First-principles data

RPBE//rev-vdW-DF2 run on N(CH₃)₂-precovered (3.9 nm⁻²), Si-terminated TaSi₂(10-12) with adsorbed SiH₃Cl, supercell area of 1.53 nm² (remark: the same calculation in rev-vdW-DF2 missed its lab check on clean surfaces; a pose with a barely broken bond is lower; an adsorbed state may be short-lived; it may split as it lands; it binds differently on the clean surface) finished: change in adsorption energy relative to the clean surface (positive = weaker binding) = 0.41 eV
r2SCAN+rVV10//rev-vdW-DF2 run on Al(CH3)3 adsorbed on Al-terminated θ-CuAl2(001) precovered with 3.8 (Cp) per nm², supercell area of 1.83 nm² (remark: the same calculation in rev-vdW-DF2 missed its lab check on clean surfaces; the surface itself rearranges; the search may have missed a lower arrangement of the layer; the clean surface's cell may differ in width; it binds differently on the clean surface) finished: change in adsorption energy relative to the clean surface (positive = weaker binding) = 0.20 eV
rev-vdW-DF2 run on SiH3SiH2SiH2 adsorbed on Ru/Si-terminated CsCl-type RuSi(110) precovered with 6.2 CO per nm², 0.97 nm² cell (remark: this method missed its lab check on clean surfaces; an adsorbate has partly split) finished: change in adsorption energy relative to the clean surface (positive = weaker binding) = 2.10 eV
r2SCAN+rVV10//rev-vdW-DF2 run on CH₃ adsorbed on the Ir(211) surface with 1.6 preadsorbed Cp ligands per nm², supercell area of 1.82 nm² (remark: the same calculation in rev-vdW-DF2 missed its lab check on clean surfaces; the clean surface's cell may differ in width) finished: change in adsorption energy relative to the clean surface (positive = weaker binding) = 0.13 eV
rev-vdW-DF2 run on adsorbed SiH₂CH₃ on the Si-terminated tetragonal-phase WSi₂(112) slab with a preadsorbed N(CH₃)₂ coverage of 4.0 nm⁻², supercell area of 1.24 nm² (remark: this method missed its lab check on clean surfaces; an adsorbed state may be short-lived) finished: change in adsorption energy relative to the clean surface (positive = weaker binding) = 0.53 eV
RPBE//rev-vdW-DF2 run on adsorbed Co(CH₂CHCH₂)(CO)₃ on CoSi(100) (mixed Co/Si termination, Cl precoverage 6.4 nm⁻²), supercell area of 1.56 nm² (remark: the same calculation in rev-vdW-DF2 missed its lab check on clean surfaces; the surface itself rearranges; the layer rearranges into a higher form than its reference, and a lower one may exist; an adsorbed state may be short-lived) finished: change in adsorption energy relative to the clean surface (positive = weaker binding) = 2.56 eV
r2SCAN+rVV10//rev-vdW-DF2 run on HCOOH adsorbed on ethylbenzene-precovered Mo(321) (1.2 PhEt/nm²), 1.67 nm² cell, PhEt: ethylbenzene (remark: the same calculation in rev-vdW-DF2 missed its lab check on clean surfaces; the clean surface's cell may differ in width) finished: change in adsorption energy relative to the clean surface (positive = weaker binding) = -0.08 eV
rev-vdW-DF2 run on CO2 adsorbed on Rh(211) precovered with 5.6 CO per nm², 1.07 nm² cell (remark: this method missed its lab check on clean surfaces; it binds differently on the clean surface) finished: change in adsorption energy relative to the clean surface (positive = weaker binding) = 0.37 eV